Simulation summary

tungsten trioxide (WO3) (P4/nmm) by LAK (remark: doubtful: it includes the strain energy of another functional's geometry) → formation energy per atom -2.40 eV/atom [measured: WO3 (P21/c): formation enthalpy -195.7 kcal/mol (298 K)]
Al4NiCo (R-3m) by PET-OMat-S (machine-learned potential) (remark: without LO-TO splitting) → top zone-centre optical mode 310 cm-1
HgPdMgLi (F-43m) by PBE → minimum optical phonon frequency ω_min at the Γ point (imaginary modes negative) 114.8 cm-1
LaPb2NbO6 (Amm2) by PBEsol (remark: doubtful) → harmonic mean of the directional hole effective masses 0.912 m₀
NbRb2PAs (Immm) by PBEsol → ρ_calc 3.951 g/cm^3, average nearest-neighbor distance 2.821 Å, length of lattice vector a 4.897 Å, b-axis length 5.052 Å, cell length c 12.56 Å, avg. NN distance at the Nb site (4 neighbors) 2.487 Å
WZr2C (P63/mmc) by PBEsol → near-Fermi-level density of states (DOS, window half-width ≈ 0.2 eV) 0.885 states/eV per atom
alpha-cristobalite silica by PBE+D3 → structural energy difference relative to the C2/c form -6.98 meV/atom
CuK2SbCl6 (Fm-3m) by PBEsol → minimum optical phonon frequency ω_min at the Γ point (imaginary modes negative) -54.51 cm-1